β-Ga2O3, (S_O + Zn_Ga) complex, charge 0, spin 1/2, on the Ga site with 4 O at a mean 1.84 Å and the O site with 3 Ga at a mean 1.91 Å, about Cs symmetry, nucleus: Ga with 5 O at 1.94 to 2.12 Å and 1 S at 2.32 Å, 2.32 Å from the atom with the most spin, mean of 2 alike
functional: DD-PBE0 on HSE06 geometries
remark: this charge is never the stable one; the sign means little, as η is near 1
⁶⁹Ga quadrupole coupling constant: -9.39 MHz

alpha-GaN, Ir_Ga center, charge +1, spin 1/2, about Cs symmetry, nucleus: Ga with 4 N at 1.94 to 1.98 Å, 3.26 Å from the atom with the most spin, mean of 2 alike
functional: DD-PBE0 on HSE06 geometries
⁶⁹Ga quadrupole coupling constant: 11.2 MHz
spin-up minus spin-down electron count in the atom's Voronoi cell: 0.005 electrons

indium gallium zinc oxide InGaZnO4 [P2/m], (Li_Zn + F_i) complex, Ga and Zn ordered in rows, charge -1, spin 1/2, about C1 symmetry, nucleus: Ga with 1 F at 1.87 Å and 5 O at 1.90 to 2.14 Å, 2.14 Å from the atom with the most spin
functional: r2SCAN on HSE06 geometries
⁶⁹Ga quadrupole coupling constant: -24.3 MHz
spin-up minus spin-down electron count in the atom's Voronoi cell: -0.004 electrons